DFT results

## Sn3Ge2Si3 (P3m1), at 2 GPa
PET-OMat-S (machine-learned potential) results
remark: without LO-TO splitting
top optical phonon: 370 cm-1

## KAgO2 (C2/m)
PBEsol+D3 results
remark: doubtful: it relaxed to a cell whose proportions differ from the given one's by over 8%; without LO-TO splitting
top optical phonon: 571 cm-1

## W4C2SiGe (P-6m2)
TM results
density of states within about 0.2 eV of the Fermi level: 0.489 states/eV per atom

## Ta2Cu (I4/mmm)
DFT (r2SCAN) results
volume: 16.0 Å³/atom

## TiPtSi (P63mc)
r2SCAN+rVV10 results
remark: doubtful: it includes the strain energy of another functional's geometry
energy relative to the Pnma structure: 78.57 meV/atom

## In3P2As (Imm2)
DFT (r2SCAN) results
lattice constant a: 4.224 Å
lattice constant b: 12.67 Å
lattice constant c: 5.972 Å
density: 5.002 g/cm³
mean distance to the nearest neighbour: 2.571 Å

## CaAl2As2 (R-3m)
rSCAN results
remark: doubtful: it includes the strain energy of another functional's geometry
energy of formation: -0.83 eV/atom

## AlInGaAsP2 (C2221)
PET-OMAD-S (machine-learned potential) results
longitudinal speed of sound in a polycrystal: 5.242 km/s
transverse speed of sound in a polycrystal: 2.872 km/s
elastic Debye temperature: 336.8 K

## Hf2SnN (R-3m)
hybrid DFT (HSE06) results
calculated band gap: 0.00 eV

## YZr2N3 (P-3m1)
hybrid DFT (HSE06) results
bulk modulus: 237 GPa

## AgCuAl2 (R3m)
DFT-PBEsol results
remark: doubtful
mean Fermi velocity: 7.665 10⁵ m/s

## SrAl2C2 (P-3m1)
DFT-PBEsol results
energy of formation: -0.13 eV/atom